Simulation summary

crystal	space group	case	functional	remark	result
Ru	P63/mmc	Ar migration by the interstitial mechanism, at the highest saddle for diffusion within the (001) plane, Ar next to 7 Ru	r²SCAN	-	q_Bader(Ar) -0.34 e; Bader atomic volume of argon 10.7 Å^3
amorphous-phase SnO2	-	one Ar atom, at one cell's lowest site, centred 2.71 Å from the nearest atom of the undisturbed glass, closest contact Ar to O 2.81 Å, at rest	r²SCAN+rVV10	a learned potential made the glass	net atomic charge on Ar (Bader) -0.01 e; maximum host-atom displacement 0.12 Å; ΔE_strain of the amorphous host 0.08 eV
ZrN	Fm-3m	Ar trapped at a vacancy of N, Ar next to 6 Zr and 12 N	r²SCAN	-	q_Bader(Ar) -0.36 e; Bader atomic volume of argon 15.5 Å^3